Computed values

formula	space group	case	method	result	lab value
O₆P₂Pb	C2/m	-	DFT-HSE06	electron effective mass 0.59 m_0	-
Li7TaO6	R3	+2.4% biaxial strain in the (0001) plane	DFT-r2SCAN	total energy per atom referenced to zero strain 5.849 meV atom⁻¹; average of the two in-plane principal stresses (tension taken as positive) 4.100 GPa	-
2H-S₂Sn	P-3m1	+2.4% uniaxial strain along [11-20]	PBEsol+D3(BJ)	calculated bandgap energy 1.07 eV	S2Sn (P-3m1): band gap 2.21 eV (single crystal, grown by chemical vapor transport)
As₂Mo	C2/m	started as C2/m	DFT-PBEsol	ΔEf -0.31 eV per atom	-